Within r2SCAN+rVV10, cubic Na3SbSe4 in I-43m is found to have a field gradient's asymmetry (Se) of 0.00. Within r2SCAN+rVV10, Cs2PbZnCl6 in Fm-3m is found to have a formation energy of -1.83 eV/atom. K3Pr2DyTe6 in C2/m was studied in r2SCAN+rVV10, where its electron mass (along a) equals 0.42 m_e, its electron mass (along b) equals 0.42 m_e and its electron mass (normal to the ab plane) equals 0.72 m_e. Sr3Au8Al3 in C2/m was studied in DFT (r2SCAN), where its mean Bader basin volume (Sr) equals 18.0 Å³, its mean Bader basin volume (Au) equals 28.1 Å³ and its mean Bader basin volume (Al) equals 8.4 Å³.